r²SCAN, from the optical spectrum gives rhombohedral Ba1 Li2 Sc1 Tb3 Te6 [R3m] a plasma energy of the free electrons of 2.79 eV.

r²SCAN, from the optical spectrum predicts that cubic Cu2 Na1 [Fd$\bar{3}$m] has a plasma energy of the free electrons of 5.87 eV.

r²SCAN, from the optical spectrum gives cubic Au1 Ca1 [Pm$\bar{3}$m] a plasma energy of the free electrons of 6.99 eV.

r²SCAN, from the optical spectrum gives cubic Cu1 Mg1 [Pm$\bar{3}$m] a plasma energy of the free electrons of 8.67 eV.

r²SCAN, from the optical spectrum gives cubic Mg3 N3 O1 W1 [Pm$\bar{3}$m] a plasma energy of the free electrons of 5.07 eV.

r²SCAN, from the optical spectrum predicts that trigonal Co3 Ge1 Si5 [P$\bar{3}$m1] has a plasma energy of the free electrons of 5.92 eV.

r²SCAN, from the optical spectrum gives Ti6Ta5NbN14 [P1] a plasma energy of the free electrons of 2.28 eV.

r²SCAN, from the optical spectrum gives Mg2HfZr3N6 [C2/m] a plasma energy of the free electrons of 4.94 eV.

r²SCAN, from the optical spectrum predicts that tetragonal Cu1 Li4 Si2 Zn1 [P$\bar{4}$m2] has a plasma energy of the free electrons of 5.49 eV.

r²SCAN, from the optical spectrum predicts that tetragonal Fe1 Mo1 O9 Sr3 W1 [P4mm] (wavelength: 555, thickness: 200) has a plasma energy of the free electrons of 2.55 eV.

r²SCAN+rVV10, from the optical spectrum predicts that rhombohedral Ta3 Ti2 [R$\bar{3}$m] has a plasma energy of the free electrons of 4.03 eV.

r²SCAN, from the optical spectrum gives tetragonal Bi3 La4 O4 Sr2 Te1 [P4/mmm] a plasma energy of the free electrons of 4.09 eV.

r²SCAN+rVV10, from the optical spectrum predicts that Ba3La2Ge2S4 [R-3m] has a plasma energy of the free electrons of 3.27 eV.

PBEsol, from the optical spectrum predicts that Li2PtAl3O6 [R-3m] (wavelength: 633, thickness: 10) has a plasma energy of the free electrons of 3.00 eV.

r²SCAN, from the optical spectrum predicts that Sr2Pt7AlAs3 [I-4m2] has a plasma energy of the free electrons of 2.38 eV.

r²SCAN, from the optical spectrum gives tetragonal Mg1 Ru1 Sn4 [I4/mcm] a plasma energy of the free electrons of 2.65 eV.

r²SCAN, from the optical spectrum predicts that orthorhombic Ca1 N2 O2 Sc3 [Cmmm] has a plasma energy of the free electrons of 4.46 eV.

r²SCAN, from the optical spectrum gives rhombohedral Cu2 Se5 Zn3 [R3m] a plasma energy of the free electrons of 2.62 eV.

r²SCAN, from the optical spectrum predicts that orthorhombic N2 Y3 [Pnma] has a plasma energy of the free electrons of 2.70 eV.

r²SCAN, from the optical spectrum predicts that CaNd5P2S4 [C2/m] has a plasma energy of the free electrons of 4.47 eV.

r²SCAN, from the optical spectrum predicts that cubic C3 Hf4 N1 [Pm$\bar{3}$m] has a plasma energy of the free electrons of 5.03 eV.

PBEsol, from the optical spectrum gives cubic Mg1 Pd1 Sn1 [F$\bar{4}$3m] (wavelength: 633, thickness: 10) a plasma energy of the free electrons of 7.45 eV.

r²SCAN, from the optical spectrum predicts that tetragonal Ga1 Sn9 [I$\bar{4}$] (wavelength: 633, thickness: 10) has a plasma energy of the free electrons of 3.29 eV.

r²SCAN, from the optical spectrum predicts that cubic ordered Rb$_{0.5}$Na$_{0.5}$Au$_2$ [F$\bar{4}$3m] has a plasma energy of the free electrons of 4.99 eV.